{"compound": "Ba3SrNb2O9", "space_group": "P-3m1, #164", "system": "-4.5% (10-10) biaxial strain", "method": "HSE06 hybrid DFT", "remark": "without LO-TO splitting", "highest-frequency Γ mode without LO–TO splitting [cm-1]": 878}
{"compound": "CaAgI2Br", "space_group": "C2, #5", "method": "r2SCAN meta-GGA", "m_h* (harmonic average over directions) [m_0]": 1.231}
{"compound": "Rb4AuI3", "space_group": "Cmmm, #65", "system": "under 4 GPa", "method": "DFT (PBEsol)", "remark": "without LO-TO splitting", "highest-frequency Γ mode without LO–TO splitting [cm-1]": 132}
{"compound": "HfZrTiS6", "space_group": "P3m1, #156", "method": "rVV10", "computed E_g (direct) [eV]": 0.407}
{"compound": "Hf2NbC2N", "space_group": "I4mm", "method": "DFT (PBEsol)", "density of electronic states g(E) within roughly 0.2 eV on either side of the Fermi level [states/eV per atom]": 0.287, "G_VRH [GPa]": 198.3, "VRH Young's modulus [GPa]": 481.5, "elastic stiffness c11 [GPa]": 546.2, "elastic stiffness c12 [GPa]": 207.9, "elastic stiffness c13 [GPa]": 107.1}
{"compound": "ZnAlNO", "space_group": "Pmc21", "method": "DD-RSH-CAM", "computed E_g (direct) [eV]": 5.000}
{"compound": "VRh", "space_group": "Pm-3m", "system": "on the lattice of VCo", "method": "AM05", "density of electronic states g(E) within roughly 0.2 eV on either side of the Fermi level [states/eV per atom]": 1.588, "average Fermi velocity [10⁵ m/s]": 3.296, "DOS spin polarization near E_F [%]": 19.43, "maximum local spin moment [μB]": 0.842}
{"compound": "BaSrAuGa", "space_group": "R3m", "system": "on the lattice of BaSrIrGa", "method": "r2SCAN meta-GGA", "room-temperature resistivity [μΩ-cm]": 125.8}
{"compound": "CsScS2", "space_group": "R3m, #160", "method": "HSE06 hybrid DFT", "computed electronic band gap [eV]": 2.76}
{"compound": "LuGaAl2O6", "space_group": "R3m", "method": "DFT (PBEsol)", "remark": "without LO-TO splitting", "highest-frequency Γ mode without LO–TO splitting [cm-1]": 714}
{"compound": "Pb2CdS3", "space_group": "Immm, #71", "method": "DFT (PBEsol)", "m_h* (harmonic average over directions) [m_0]": 0.239, "G_VRH [GPa]": 27.24, "VRH Young's modulus [GPa]": 71.72, "VRH Poisson's ratio": 0.316, "polycrystalline longitudinal elastic wave velocity v_l [km s⁻¹]": 3.732}
{"compound": "PtSeTe", "space_group": "P-3m1, #164", "method": "DFT (PBEsol)", "density of electronic states g(E) within roughly 0.2 eV on either side of the Fermi level [states/eV per atom]": 0.403}
{"compound": "Pt9Al2Sn", "space_group": "P-3m1, #164", "method": "HSE06 hybrid DFT", "density of electronic states g(E) within roughly 0.4 eV on either side of the Fermi level [states/eV per atom]": 0.437, "G_VRH [GPa]": 87.83, "VRH Young's modulus [GPa]": 235.0, "elastic stiffness c11 [GPa]": 364.9, "elastic stiffness c12 [GPa]": 183.4, "elastic stiffness c13 [GPa]": 177.7}
{"compound": "Mg2ZnSSe2", "space_group": "P3m1, #156", "method": "DFT (PBEsol)", "volume per atom [A^3/atom]": 23.7}
{"compound": "MgCdSn2P4", "space_group": "I-4, #82", "method": "HSE06 hybrid DFT", "computed E_g (direct) [eV]": 1.672}
{"compound": "Sc2SbTe", "space_group": "P4/mmm, #123", "method": "PET-OMAD-S (machine-learned potential)", "volume per atom [A^3/atom]": 24.4}